Calculated properties

Q: What does HSE give for monoclinic Ba2La3NpN6 (C2/m, #12)?
A: The calculated E_g^dir is 0.43 eV.

Task: estimate the r²SCAN result for tetragonal PtGaCrO6 (P42nm, #102).
Answer: μ_0M_s 0.13 T and spin polarisation at the Fermi level 100 %

Q: What does HSE give for CsYSiO4 (P21/m)?
A: The calculated bandgap is 6.22 eV.

Q: What does r²SCAN+rVV10 give for Ag4SbTe4 (C2/m)?
A: The ω_p is 2.57 eV, the RMS Fermi velocity is 4.48 ×10⁵ m/s, the interconnect figure of merit ρλ is 36.4 ×10⁻¹⁶ Ω m², the lowest free-carrier plasma energy is 1.22 eV, the ħω_p (max) is 3.28 eV and the ρλ along the most favorable axis is 23.3 ×10⁻¹⁶ Ω m².

Q: What does r²SCAN give for WMoB (Fmmm)?
A: The EFG tensor eigenvalue V_zz for W is 10.2 ×10²¹ V/m², the η of the EFG at W is 0.77, the EFG tensor eigenvalue V_zz for Mo is -4.69 ×10²¹ V/m², the η of the EFG at Mo is 0.83, the Mo quadrupolar coupling magnitude is 2.49 MHz and the highest nuclear quadrupole resonance frequency of molybdenum is 0.677 MHz.

Q: What does r²SCAN give for tetragonal Sc2RuZn (P4/mmm, #123)?
A: The distance between the nearest scandium and ruthenium atoms is 2.77 Å and the distance between the nearest scandium and zinc atoms is 2.90 Å.

Q: What does r²SCAN+rVV10 give for rhombohedral Te2Se (R3m, #160)?
A: The conduction-band effective mass is 0.16 m0.

Task: estimate the r²SCAN result for Zr2CoAg (P4/mmm).
Answer: mean Bader effective charge Q_B of Zr 1.25 e, mean Bader effective charge Q_B of Co -1.38 e and mean Bader effective charge Q_B of Ag -1.11 e

Task: estimate the r²SCAN result for monoclinic K2TiO2Se (C2/c, #15).
Answer: hole effective mass along the b axis 1.1 m0 and m_h* (3° from c) 1.6 m0

Q: What does r²SCAN give for hexagonal SmIrIn (P-62m, #189)?
A: The per-atom electron population of the occupied Sm(5d) states is 2.1, the barycentre of the filled part of the Sm 5d band referenced to the Fermi energy is -2.56 eV, the per-atom electron population of the occupied Ir(5d) states is 8.2, the barycentre of the filled part of the Ir 5d band referenced to the Fermi energy is -2.27 eV, the per-atom electron population of the occupied In(5s) states is 1.1 and the barycentre of the filled part of the In 5s band referenced to the Fermi energy is -6.00 eV.

Q: What does r²SCAN give for hexagonal Li3Ca2YbPb3 (P-6m2, #187)?
A: The atomic volume is 25.5 Å³/atom.

Task: estimate the r²SCAN result for tetragonal FeAuZn (P4/nmm, #129).
Answer: size of the spin moment per iron atom with spin-orbit interaction included 2.83 μ_B

Q: What does r²SCAN give for Sr2AgWO6 (C2/m)?
A: The distance between the nearest tungsten and oxygen atoms is 1.90 Å, the distance between the nearest silver and oxygen atoms is 2.15 Å and the distance between the nearest strontium and oxygen atoms is 2.44 Å.

Q: What does r²SCAN give for cubic ZrPtCu4 (F-43m, #216)?
A: The unscreened free-electron (Drude) plasma energy is 2.84 eV, the lowest volume plasmon energy E_p is 14.17 eV, the opaque-surface solar absorptance α_sol is 43 %, the luminous transmittance T_lum for a 10 nm thin film is 16 % and the average interband dielectric loss factor ε″ over the 800–2500 nm band is 43.

Task: estimate the r²SCAN+U+rVV10 result for Tl2Cu3NpF12 (R-3m).
Answer: calculated bandgap 1.15 eV

Task: estimate the r²SCAN result for Ca3HfSi2O9 (P21/c).
Answer: Bader volume averaged over Ca sites 12.0 Å3, Bader volume averaged over Hf sites 10.1 Å3, Bader volume averaged over Si sites 2.8 Å3 and Bader volume averaged over O sites 15.8 Å3

Q: What does r²SCAN give for tetragonal Sc2PtCu2AuAl2 (P-4m2, #115)?
A: The calculated band gap with SOC is 0.00 eV.

Task: estimate the r²SCAN result for Ru4InSb12 (Im-3).
Answer: Fermi-level density of states 0.91 per eV per atom

Q: What does r²SCAN give for triclinic CsRb6Au2O (P1, #1)?
A: The calculated bandgap is 0.00 eV.

Q: What does r²SCAN give for johachidolite CaAlB3O7?
A: The m_e* along c is 0.71 m0, the electron m* (∥ a) is 1.0 m0 and the effective mass of electrons along the crystallographic b axis is 1.5 m0.

Q: What does r²SCAN+rVV10 give for triclinic HfTe4Cl6 (P-1, #2)?
A: The distance between the nearest hafnium and chlorine atoms is 2.42 Å and the minimum Te–Te interatomic distance is 2.69 Å.

Q: What does r²SCAN give for Y3Ga3Al2O12 (Ia-3d)?
A: The distance between the nearest gallium and oxygen atoms is 1.84 Å, the distance between the nearest aluminum and oxygen atoms is 1.92 Å and the distance between the nearest yttrium and oxygen atoms is 2.33 Å.

Q: What does r²SCAN+U give for orthorhombic Ce2SiO4Se (Pbcm, #57)?
A: The Bader volume averaged over Ce sites is 18.1 Å3, the Bader volume averaged over Si sites is 2.8 Å3, the Bader volume averaged over O sites is 13.8 Å3 and the Bader volume averaged over Se sites is 32.7 Å3.

Q: What does r²SCAN give for trigonal FrCu3O2 (P-3m1, #164)?
A: The Bader volume averaged over Fr sites is 43.1 Å3, the Bader volume averaged over Cu sites is 18.6 Å3 and the Bader volume averaged over O sites is 15.7 Å3.

Q: What does HSE give for orthorhombic perovskite lanthanum gallium oxide?
A: The calculated E_g^dir is 5.51 eV and the calculated band gap with SOC is 5.42 eV.
In the lab, it shows a band gap of 4.4 eV (orthorhombic perovskite).

Task: estimate the r²SCAN result for tetragonal CaSc2In3 (P4/mmm, #123) (remark: metallic, and in good metals electrons carry most of the heat).
Answer: B/G 2.18, longitudinal speed of sound 4.09 km/s, sound velocity v_T (shear mode) 2.18 km/s, v_m 2.44 km/s, Debye temperature 251 K and minimum lattice contribution to the thermal conductivity 0.56 W/m·K

Task: estimate the r²SCAN result for orthorhombic NbMnNiPt (Pmmm, #47).
Answer: rigidity modulus 105 GPa, E 266 GPa, Poisson ratio 0.27, ρ 11.9 g/cm3, bulk modulus −V(∂P/∂V) 191 GPa and universal anisotropy 0.66

Task: estimate the r²SCAN result for rhombohedral Sc8Ge3Te4S (R-3m, #166).
Answer: per-atom electron population of the occupied Te(5s) states 1.7, barycentre of the filled part of the Te 5s band referenced to the Fermi energy -12.31 eV, per-atom electron population of the occupied Te(5p) states 4.7, barycentre of the filled part of the Te 5p band referenced to the Fermi energy -3.92 eV, per-atom electron population of the occupied S(3p) states 4.8 and barycentre of the filled part of the S 3p band referenced to the Fermi energy -5.16 eV

Q: What does r²SCAN give for FeIrPt6 (I4/mmm)?
A: The compression modulus is 269 GPa.

Task: estimate the HSE result for orthorhombic Ag3Sb (Pmmn, #59).
Answer: calculated band gap with SOC 0.00 eV
As measured, Ag3Sb (phase not stated) has a band gap of 0 eV (metallic, no gap).

Q: What does r²SCAN give for monoclinic RbInP2O7 (rubidium indium diphosphate) (P21/c, #14)?
A: The ρ is 3.82 g/cm3.

Q: What does r²SCAN give for rhombohedral SrCu2Sn (R-3m, #166)?
A: The unscreened free-electron (Drude) plasma energy is 4.62 eV, the lowest principal unscreened plasma frequency is 2.93 eV, the lowest volume plasmon energy E_p is 11.36 eV, the plasmonic figure of merit −ε′/ε″ at 633 nm is 0.65, the opaque-surface solar absorptance α_sol is 43 % and the luminous transmittance T_lum for a 10 nm thin film is 40 %.